First-principles data

compound, space group, case, functional, remark, result, experimental value
LiAgBi₂I₈, "C2/m, no. 12", -, GGA-PBE, doubtful, CBM effective mass 0.40 m0, -
GaAlN₂ (100) surface, "Pmn2₁, no. 31", film thickness 7.9 Å, HSE06@PBE, -, calculated energy band gap 3.52 eV, -
cadmium(II) oxide (CdO), "P4₂/mnm, no. 136", "(001) slab, film thickness 5.4 Å", CHGNet 0.3.0 (machine-learned potential), -, surface energy 0.67 J m-2, "CdO (Fm-3m): mean surface energy 0.5 J/m² (rough surface enthalpy from heat of dissolution of powder, heat of solution calorimetry)"
SnO2, P3121, "(0001) surface, 10.4 Å film", HSE06@PBE, -, calculated Eg^dir 3.399 eV, bulk SnO2 (P42/mnm): band gap 3.47 eV (298 K)
WSeTe, "P-3m1, no. 164", "atomically thin sheet, 4-layer-thick film", PBE+D3(BJ), -, calculated Eg^dir 1.397 eV, -
TiNiSi, "F-43m, no. 216", -, GGA-PBEsol, -, lattice constant a 5.517 Å, -
VPtNi (110) surface, "Pmmm, no. 47", film thickness 8.5 Å, GGA-PBEsol, -, density of states N(E) averaged over approximately EF ± 0.2 eV 1.126 states/eV per atom, -
BiSbTe₃, "C2/m, no. 12", "atomically thin sheet, 2-layer-thick film", PBE+D3(BJ), -, mean nearest-neighbour distance 3.034 Å; thickness between the outermost atoms 17.55 Å; average layer spacing d_avg 10.08 Å, -